Simulation summary

Compound & Space group & Case & Functional & Remark & Result \\
\hline
ZnS & P63mc & wurtzite structure, in tension along [2-1-10], other stresses relaxed & DFT (r2SCAN) & - & volume change (at 30% tensile strain) 3.3 %; volume change (at 32.5% tensile strain) 2.8 % \\
Si(100)-(2×1), with one OH and one H on each dimer, and every OH on the same side of the row & - & band of the Mo-O stretch of O bonded to Mo and Si (mixed with the Si-O stretch of O bonded to Mo and Si; one mode per cell) at the reacting site after the step O-H* + MoO2Cl2 → O-MoO2Cl* + HCl, 1.2 nm² cell & DFT (PBEsol) & not checked against measurements; the product may have lower forms & infrared intensity (per cell, field normal to the surface) 0.4 km/mol \\
Pd/Mo(211) (single adatom) & - & - & r2SCAN+rVV10 & the slab's magnetism may be an artefact & distance to the nearest Mo atom (at the easiest hop's saddle) 2.60 Å; height above the clean surface's outermost atom (at the easiest hop's saddle) 1.38 Å; Bader charge (at the easiest hop's saddle) -0.57 e; magnitude of its Hirshfeld spin moment (at the easiest hop's saddle) 0.01 μB \\
trimolybdenum silicide & Pm$\bar{3}$n, No. 223 & substitutional tin impurity at the silicon site (Sn$_{\mathrm{Si}}$), rich limits set by the pure elements or spontaneous vacancies, ignoring other compounds & RPBE on r2SCAN geometries & not checked against measurements & solution energy (Mo-rich, Sn from bulk Sn) 0.57 eV; solution energy (Si-rich, Sn from bulk Sn) 1.79 eV \\
low quartz (silica) & - & fluorine–hafnium defect pair (F$_{\mathrm{i}}$–Hf$_{\mathrm{Si}}$), net spin 1 μB at charge 0 and 0 μB at charge -1, in a metastable form at charge 0 & hybrid DFT (HSE06) & such energies were too low in their lab check & vertical emission energy if radiative (electron capture at charge 0) 3.81 eV; vertical photoionization energy (electron release from charge -1) 7.37 eV; vertical emission energy if radiative (hole capture at charge -1) 0.45 eV; vertical photoionization energy (hole release from charge 0) 4.01 eV \\
3C-silicon carbide & - & substitutional rhodium impurity at the silicon site (Rh$_{\mathrm{Si}}$), 3C polytype, charge 0, spin 1/2, about C3v symmetry, nucleus: C with 4 Si at 1.89 Å, 5.68 Å from the atom with the most spin & DD-PBE0 on HSE06 geometries & - & isotropic ¹³C hyperfine coupling a 7.19 MHz; axial ¹³C hyperfine coupling b (A∥ = a + 2b) 0.08 MHz; net spin on the atom (in its Voronoi cell) 0.001 electrons \\
HZO & Pc, No. 7 & yttrium–aluminum defect pair (Y$_{\mathrm{Hf}}$–Al$_{\mathrm{Zr}}$), polar orthorhombic phase, Hf and Zr in alternate (001) planes, charge -1, spin 1/2, about C1 symmetry, nucleus: Zr with 7 O at 2.02 to 2.40 Å, 2.4 Å from the atom with the most spin & DD-PBE0 on HSE06 geometries & this charge is never the stable one & quadrupole coupling eQVzz/h of ⁹¹Zr -35.7 MHz; net spin on the atom (in its Voronoi cell) -0.010 electrons \\
incoming N atom adsorbed on Ir(111) with 2.9 CH$_{2}$CHCH$_{2}$ per nm² already on the surface & - & 1.03 nm² cell & rev-vdW-DF2 & this method missed its lab check on clean surfaces & formation energy (against NH3(g) and H2(g)) 0.39 eV; change in adsorption energy from the clean surface (positive if weaker) -0.10 eV \\
hexagonal La2O3 & P-3m1 & Sr on La's site next to interstitial H, charge 0, C1 symmetry, atom: the defect's H, with 1 O, 1 Sr and 2 La as neighbours & DFT (r2SCAN) & - & distance H···O (to the nearest acceptor that the O-H faces) 2.03 Å; distance O···O (to the nearest acceptor that the O-H faces) 2.98 Å; angle O-H···O (to the nearest acceptor that the O-H faces) 163 degrees \\
single Zn atom adsorbed at the B step edge (triangular microfacet) of Au(111) & - & - & transition-state theory on r2SCAN+rVV10 & this method missed its lab check on barriers; the prefactor is assumed, and may be tenfold off & rate per path of descending the step by exchange (25 °C) 2.9e+10 s⁻¹; rate per path of descending the step by exchange (100 °C) 6.7e+10 s⁻¹ \\
CH$_{3}$CH(CH$_{3}$)NCHCHNC(CH$_{2}$)CH$_{3}$* dissociation to CH$_{3}$CH(CH$_{3}$)NCH* and CH$_{3}$C(CH$_{2}$)NCH* on the mixed Ni/Si termination of NiSi(010) (b < a < c setting) & - & - & r2SCAN+rVV10//rev-vdW-DF2 & the same calculation in rev-vdW-DF2 missed its lab check; the saddle has no imaginary mode on a rigid slab & activation barrier from the adsorbed reactant 1.47 eV; energy of the transition state relative to the gas-phase reactant -3.27 eV \\
hydroxylated monoclinic HfO2(-111), with 2.3 terminal OH and 2.3 bridging OH per nm² & - & surface Hf atom (bonded to 6 O, and to I of the adsorbate; 1.8 Å below the adsorbate-free surface's top heavy atom; one of 2 alike) beside intact adsorbed SiI4, coverage 0.76 per nm² & PBEsol ΔSCF on r2SCAN+rVV10 geometries & its lab check passed, but had no case like this; partly dissociated, with a bond stretched by over 18%; at best metastable, as a reacted form is lower; less sure for a transition metal in a compound & core-level Hf 4f7/2 binding-energy shift (relative to the substrate's own line) 0.05 eV \\
β-gallium oxide & - & nitrogen–lithium defect pair (N$_{\mathrm{O}}$–Li$_{\mathrm{Ga}}$), charge +1, spin 1, on the Ga site with 4 O at a mean 1.84 Å and the O site with 3 Ga at a mean 1.91 Å, about C1 symmetry, nucleus: Ga with 4 O at 1.80 to 1.99 Å, 2.74 Å from the atom with the most spin & DD-PBE0 on HSE06 geometries & the isotropic part lacks core polarization & isotropic ⁶⁹Ga hyperfine coupling a 59.9 MHz; axial ⁶⁹Ga hyperfine coupling b (A∥ = a + 2b) 6.89 MHz \\
the gas-phase dissociative ionization e⁻ + BPhCl2 → BCl2⁺ + Ph + 2 e⁻ & - & - & ωB97M-V//ωB97X-D3(BJ) & not checked against measurements & thermochemical threshold energy at 0 K 12.39 eV \\
a bilayer of GaSe-type Ga2SSe (S-Ga-Ga-Se from the bottom) on HfS2 in AbC BccB stacking & - & sites lettered from the bottom, anions in capitals, strained to a common lattice & rev-vdW-DF2 & not checked against measurements; sensitive to the choice of valence shells & energy relative to AbC AbbA stacking 15.26 meV per unit cell; interlayer spacing between the facing atomic planes 3.119 Å \\
amorphous Si$_{3}$N$_{4}$ model with F and NH, rearranged, after 0.9 HF per square nanometre have adsorbed & - & 1.16 nm² cell & r2SCAN+rVV10 & a rebuilt layer, which a real surface needn't reach; one patch of a glass that a learned potential made & shift of the vacuum level from the unmodified surface (against the potential deep in the slab) -0.12 eV \\
Zr(C$_{2}$H$_{5}$)F$_{3}$ on Al-terminated D0₂₃-ZrAl$_{3}$(110) & - & - & rev-vdW-DF2 & - & longest Zr-F bond length within the adsorbate 2.15 Å \\
niobium disilicide & P6$_{2}$22, No. 180 & free-standing (10$\bar{1}$1) slab, 1.13 nm thick,, 29 atomic layers, both faces Si-terminated and cut 0.67 Å above the next Si layer & DFT (r2SCAN) & partly reconstructed from the ideal cut & density of states at the Fermi level 0.319 states/(eV atom) \\
adsorbed H$_{2}$O on RhAl(110) (mixed Al/Rh termination, O precoverage 8.9 nm⁻²) & - & 1.01 nm² cell & r2SCAN+rVV10//rev-vdW-DF2 & the same calculation in rev-vdW-DF2 missed its lab check on clean surfaces; the surface itself rearranges; may include a further rebuilding of the surface & adsorption energy (negative if bound) -1.42 eV; change in adsorption energy from the clean surface (positive if weaker) -0.83 eV \\
Ti$_{2}$CN & I4$_{1}$/amd, No. 141 & oxygen interstitial migration, at rest O takes a site of N and pushes that atom out, at the highest saddle for diffusion in three dimensions, O next to 2 C and 4 Ti and 1 N & DFT (r2SCAN) & - & shortest O-C distance 1.71 Å; shortest O-Ti distance 1.91 Å; shortest O-N distance 2.22 Å; distance of O from the nearest ideal C site 1.53 Å; length of O's hop 0.78 Å \\
N on O's site near the interface of amorphous Al2O3 on amorphous InGa3Zn2O8 & - & 5.2 Å into the amorphous Al2O3 from interface 1, at a site bonded to 4 Al & DFT (r2SCAN) & one site in one model; not converged with the cell's size; the same calculation in HSE06 missed its lab check & transition level above valence band of amorphous InGa3Zn2O8 (+1/0) 0.74 eV \\
Ge(001)–GeO$_{2}$ interface model 2 & - & O atom (bonded to 2 Ge at 1.73 to 1.88 Å with an angle of 138°; 0.0 Å from the defect's centre; 4.4 Å into the amorphous GeO2 from the interface) at an O dangling bond (backed by one Ge) (charge -1; 4.4 Å into the amorphous GeO2 from the interface) in a stack & hybrid DFT (HSE06) & one small model of the interface & intrinsic-atomic-orbital (IAO) charge of O (ground state) -0.86 e \\
H-covered AlN(0001)-2×2 with N adatoms & - & reaction B(C2H5)3(g) + H* → B(C2H5)2* + C2H6(g) (exchange with a surface group; the molecule's C atom bonds to the surface group's H atom, and the rest of the molecule stays on the surface) at a surface N adatom, 1.00 nm² cell & rev-vdW-DF2//r2SCAN+rVV10 & not checked against measurements & reaction energy (from the separated reactants to the separated products) -1.24 eV; reaction energy (from the separated reactants to the adsorbed products, before desorption) -1.54 eV; desorption energy of the gaseous product 0.30 eV \\
SnF4(001) & - & ligand transfer F* + TiCl4 → Cl* + TiFCl3, which hands Cl to a top Sn atom (originally bonded to 6 F; already with 1 Cl in place of as many F), 1.65 nm² cell & ωB97M-V//r2SCAN+rVV10 & not checked against measurements & adsorption energy before reaction (negative if bound) -0.42 eV; reaction energy (from the separated reactants to the adsorbed products, before desorption) 0.20 eV; reaction energy (from the separated reactants to the separated products, in the surface's lowest form found) 0.42 eV \\
α-alumina & R$\bar{3}$c, No. 167 & substitutional ruthenium impurity at the aluminum site (Ru$_{\mathrm{Al}}$), charge +1, spin 1, about C1 symmetry, nucleus: O with 3 Al at 1.87 to 2.01 Å and 1 Ru at 1.93 Å, 1.93 Å from the atom with the most spin & DD-PBE0 on HSE06 geometries & - & isotropic ¹⁷O hyperfine coupling a -3.50 MHz; axial ¹⁷O hyperfine coupling b (A∥ = a + 2b) -5.09 MHz; quadrupole coupling eQVzz/h of ¹⁷O -3.57 MHz; net spin on the atom (in its Voronoi cell) 0.092 electrons \\
one Bi atom on free-standing monolayer 1H-MoSe2 with O in place of one Se of the upper face & - & where it lands from above & r2SCAN+rVV10 & this method missed its lab check & height above the sheet's mid-plane 4.01 Å \\
tantalum nitride & P$\bar{6}$m2, No. 187 & interstitial sulfur (S$_{\mathrm{i}}$), most stable site, S takes a site of N and pushes that atom out, S next to 6 Ta and 4 N, host N displaced off the lattice sites, S taken from S2 gas & RPBE on rescaled r2SCAN geometries & not checked against measurements; the small cell strains the interstitial, raising its energy & solution energy (without zero-point energy) 6.01 eV; solution energy (with zero-point energy from r2SCAN) 6.08 eV \\
reaction 5 NiAl(s) + Ni(PF3)4(g) → 4 AlF3(s) + 3 Ni2P(s) + AlP(s) & - & - & RPBE//rev-vdW-DF2 & this method missed its lab check, putting depositions too far uphill & reaction free energy with each gas at 1 bar (200 °C) -12.79 eV; reaction free energy with each gas at 1 bar (300 °C) -12.46 eV; reaction free energy with each gas at 1 bar (400 °C) -12.13 eV \\
Si$_{0.5}$Ge$_{0.5}$(100) decorated with OH on each dimer's Si atom and H on its Ge atom, zigzag along the row & - & band of the C-H stretch of CH3 bonded to N (one mode per cell) at the reacting site after the step O-H* + Hf(NMe2)4 → O-Hf(NMe2)3* + HNMe2, 1.2 nm² cell & DFT (PBEsol) & one random arrangement of the alloy; the product may have lower forms & mean length of the stretching bonds 1.112 Å \\
indium gallium zinc oxide & R3m, No. 160 & substitutional lithium impurity at the indium site (Li$_{\mathrm{In}}$), ordered model, charge -2 & PBEsol (partly with r2SCAN force constants) + T-matrix & not checked against measurements; the defect's scattering is probably a little low; a charged defect's resonance can depend on the cell's size; the real, disordered material conducts heat much less well; rough, as an atom is too loosely held to be harmonic & lowest resonant phonon-scattering frequency (sharp or broad, from the scattering phase shifts) 3.9 THz \\
rutile TiO2 & P42/mnm & interstitial Cl & DFT (r2SCAN) & - & Bader charge of the Cl atom (defect charge +3) 1.12 e \\
initially clean W(110) carrying 14.2 F per square nanometre & - & one impact of a neutral 25 eV Ar atom, incident along the normal, on a line that passes 1.68 Å from F 1.6 Å above the top and 1.37 Å from F 1.3 Å above the top, slab at 0 K, at the moment of the greatest force on the projectile & DFT (r2SCAN) & not checked against measurements; one trajectory, not a mean & potential energy (relative to the slab at rest and the projectile far away) 14.95 eV \\